Computed values

YScCl₂ (yttrium scandium chloride) in P2/m
functional: PBE+D3(BJ)
density of electronic states g(E) within roughly 0.2 eV on either side of the Fermi level: 1.111 states/eV per atom

L12 AlFe₃
functional: DFT-PBE
density of electronic states g(E) within roughly 0.2 eV on either side of the Fermi level: 0.576 states/eV per atom
average Fermi velocity: 2.898 10⁵ m/s
electron spin polarization in an energy window around EF: -19.22 %
largest local spin magnetic moment μ_spin: 2.288 Bohr magnetons
lab value: AlFe3 (D03, Fm-3m): ordered moment 2.14 μB (for Fe, the other Fe site, not Fe1)

PdAs2 in I4/mmm, sheet, 1 layer
functional: PBE+D3(BJ)
remark: doubtful
density of electronic states g(E) within roughly 0.2 eV on either side of the Fermi level: 0.202 states/eV per atom

Ti₂AgZn intermetallic in P4/mmm
functional: DFT-PBE
density of electronic states g(E) within roughly 0.2 eV on either side of the Fermi level: 0.983 states/eV per atom
average Fermi velocity: 3.462 10⁵ m/s
electron spin polarization in an energy window around EF: -13.75 %
largest local spin magnetic moment μ_spin: 0.724 Bohr magnetons

NiTeSe in P3m1, (11-20) surface plane, 3.7-Å-thick slab
functional: DFT-PBEsol
density of electronic states g(E) within roughly 0.2 eV on either side of the Fermi level: 0.431 states/eV per atom

Co₂NiSi₆ (cobalt nickel silicide) in P-3m1, (11-20) surface plane, 7.5-Å-thick slab
functional: r2SCAN+rVV10
density of electronic states g(E) within roughly 0.2 eV on either side of the Fermi level: 0.507 states/eV per atom

SnBi intermetallic, (100) film, ~9 Å thick, outermost Sn replaced by Ge
functional: DFT-r2SCAN
remark: doubtful
density of electronic states g(E) within roughly 0.2 eV on either side of the Fermi level: 0.449 states/eV per atom

Cu2Sb-type manganese aluminum germanide in P4/nmm, (001) surface plane, 5.8-Å-thick slab
functional: DFT-PBEsol
remark: doubtful
density of electronic states g(E) within roughly 0.2 eV on either side of the Fermi level: 0.434 states/eV per atom
electron spin polarization in an energy window around EF: 23.08 %

IrPd₂ intermetallic in Cmmm
functional: DFT-PBE
density of electronic states g(E) within roughly 0.2 eV on either side of the Fermi level: 1.548 states/eV per atom

WMo2C3 in Cm, (010) surface, 4.3 Å film
functional: DFT-r2SCAN
density of electronic states g(E) within roughly 0.2 eV on either side of the Fermi level: 0.628 states/eV per atom

CoCu intermetallic in C2/m, (100) surface plane, 16.2-Å-thick slab
functional: DFT (LDA)
density of electronic states g(E) within roughly 0.2 eV on either side of the Fermi level: 0.943 states/eV per atom
electron spin polarization in an energy window around EF: -60.22 %
largest local spin magnetic moment μ_spin: 1.561 Bohr magnetons

Zr₂CSn MAX phase
functional: DFT-PBE
density of electronic states g(E) within roughly 0.2 eV on either side of the Fermi level: 0.403 states/eV per atom

PdNiSi₂ (palladium nickel silicide), (010) film, approximately 12 Å thick, indexed in the unit cell of the ordered structure
functional: optB88-vdW
density of electronic states g(E) within roughly 0.2 eV on either side of the Fermi level: 0.449 states/eV per atom

PdAu in P4/nmm, (110) surface, 6.1 Å film
functional: DFT-PBE
density of electronic states g(E) within roughly 0.2 eV on either side of the Fermi level: 1.103 states/eV per atom

TiMoSi2 in Pmn21
functional: DFT-PBEsol
density of electronic states g(E) within roughly 0.2 eV on either side of the Fermi level: 0.490 states/eV per atom

MoW₅ intermetallic in Cmmm
functional: DFT (LDA)
density of electronic states g(E) within roughly 0.2 eV on either side of the Fermi level: 0.503 states/eV per atom

C54 titanium digermanide in Fddd, (100) surface plane, 6.2-Å-thick slab
functional: MS2
density of electronic states g(E) within roughly 0.2 eV on either side of the Fermi level: 0.766 states/eV per atom

CoNiAl2 in P21, (100) surface, 13.7 Å film
functional: PW91
density of electronic states g(E) within roughly 0.2 eV on either side of the Fermi level: 0.645 states/eV per atom

LiHg₃ intermetallic in P6₃/mmc
functional: rev-vdW-DF2
density of electronic states g(E) within roughly 0.2 eV on either side of the Fermi level: 0.281 states/eV per atom

WMo₃ intermetallic in Immm, (010) surface plane, 8.9-Å-thick slab
functional: DFT-r2SCAN
density of electronic states g(E) within roughly 0.2 eV on either side of the Fermi level: 0.807 states/eV per atom

AlCu intermetallic in P4/mmm
functional: PW91
density of electronic states g(E) within roughly 0.2 eV on either side of the Fermi level: 0.330 states/eV per atom
average Fermi velocity: 9.483 10⁵ m/s

Ba₃Al₂Si₂ (barium aluminum silicide) in Immm
functional: vdW-DF-cx
density of electronic states g(E) within roughly 0.2 eV on either side of the Fermi level: 0.469 states/eV per atom

Ni₂CuAl intermetallic in Pmm2, (110) surface plane, 6.2-Å-thick slab
functional: DFT-r2SCAN
density of electronic states g(E) within roughly 0.2 eV on either side of the Fermi level: 0.720 states/eV per atom

FeCo₂Ni₃ intermetallic in P4mm
functional: DFT-r2SCAN
density of electronic states g(E) within roughly 0.2 eV on either side of the Fermi level: 0.826 states/eV per atom
electron spin polarization in an energy window around EF: -69.60 %
largest local spin magnetic moment μ_spin: 2.868 Bohr magnetons

PtNiGeSi in Pmc21
functional: DFT-PBE
density of electronic states g(E) within roughly 0.2 eV on either side of the Fermi level: 0.255 states/eV per atom

Mn2CuSn in Ama2
functional: DFT-PBEsol
density of electronic states g(E) within roughly 0.2 eV on either side of the Fermi level: 0.768 states/eV per atom
electron spin polarization in an energy window around EF: -1.86 %
largest local spin magnetic moment μ_spin: 2.503 Bohr magnetons

orthorhombic platinum silicide
functional: DFT-PBEsol
density of electronic states g(E) within roughly 0.2 eV on either side of the Fermi level: 0.222 states/eV per atom

NbRuCoAl intermetallic in P4mm, (110) surface plane, 6.5-Å-thick slab
functional: DFT-PBEsol
remark: doubtful
density of electronic states g(E) within roughly 0.2 eV on either side of the Fermi level: 0.540 states/eV per atom

AuCuSn₂ intermetallic in P-3m1, (11-20) surface plane, 8.5-Å-thick slab
functional: DFT-PBE
density of electronic states g(E) within roughly 0.2 eV on either side of the Fermi level: 0.428 states/eV per atom

Nb in Im-3m, (111) surface, 7.6 Å film
functional: DFT-PBEsol
density of electronic states g(E) within roughly 0.2 eV on either side of the Fermi level: 1.084 states/eV per atom

costibite (cobalt antimony sulfide), (100) surface plane, 7.2-Å-thick slab
functional: DFT-PBEsol
density of electronic states g(E) within roughly 0.2 eV on either side of the Fermi level: 0.764 states/eV per atom

EuS (europium sulfide) in Fm-3m, (001) surface plane, 11.4-Å-thick slab
functional: DFT-PBE
remark: doubtful
density of electronic states g(E) within roughly 0.2 eV on either side of the Fermi level: 0.735 states/eV per atom
electron spin polarization in an energy window around EF: 81.79 %